Computed values

## pristine (-111) facet of monoclinic-phase ZrO2, etch step Br2(g) → Br (on 1 O) + Br (on 1 Zr) (Br2 breaking its Br-Br bond), A_cell = 1.33 nm²
HSE06-D3(BJ)//r2SCAN+rVV10 results
remark: not checked against measurements
adsorption energy before reaction (negative if bound): -0.90 eV
reaction energy (from the separated reactants to the product): -0.82 eV

## bare (0001)-oriented Ru, band of the C-C stretch of CH3 bonded to C (the lower in wavenumber of 2 such; one mode per cell) at the reacting site after the step AlMe2(OiPr) → AlMe(OiPr)* + Me*, 1.0 nm² per periodic cell
rev-vdW-DF2 results
remark: not checked against measurements; the product may have lower forms
infrared intensity (per cell, field normal to the surface): 4.8 km/mol